Calculated properties

r²SCAN predicts that the (110) surface of CoNiB2 (Amm2) has a surface energy per unit area of 1.93 J/m².